Calculated properties

NiSeV (Pnma, No. 62) by PBE → V/N 13.8 Å^3/atom